Simulation summary

[DFT-HSE06] cubic diindium trioxide, vacancy-Mg pair (VO–MgIn), charge +2, spin 1/2, on the In site with 6 O at a mean 2.19 Å, about C1 symmetry, nucleus: In with 6 O at 2.12 to 2.36 Å, 4.62 Å from the atom with the most spin: quadrupolar coupling constant CQ of ¹¹⁵In = -125 MHz, ηQ = 0.46, Voronoi spin population of the atom = 0.000 electrons, local s-channel spin population (PAW-sphere projection) = -0.004 electrons, p-projected spin magnetization within the atom's PAW sphere = -0.001 electrons, d-projected spin magnetization within the atom's PAW sphere = 0.005 electrons
[DD-PBE0 on HSE06 geometries] InGaZnO4 (indium gallium zinc oxide) (P2/m, monoclinic), Zn-Zn pair (ZnGa–ZnGa), Ga and Zn ordered in rows, charge 0, spin 1, about C2h symmetry, nucleus: In with 6 O at 2.16 to 2.21 Å, 3.27 Å from the atom with the most spin, mean of 2 alike: quadrupolar coupling constant CQ of ¹¹⁵In = 180 MHz, Voronoi spin population of the atom = -0.002 electrons
[r2SCAN on HSE06 geometries] 4H-carborundum (P63mc, hexagonal), In-for-Si substitution (InSi), 4H polytype, charge 0, spin 1/2, on the hexagonal site of Si, about C1 symmetry, nucleus: In with 4 C at 2.10 to 2.18 Å, part of the defect, 2.18 Å from the atom with the most spin: quadrupolar coupling constant CQ of ¹¹⁵In = 275 MHz, Voronoi spin population of the atom = 0.038 electrons